Simulation summary

Li2MnO6Re (No. 146); DFT (r2SCAN) (remark: the magnetic order is undecided); highest magnetic moment on any atom 3.82 Bohr magnetons; volume magnetization μ_0M 0.12 T; E(lowest non-FM order) − E(FM) -74.1 meV per magnetic atom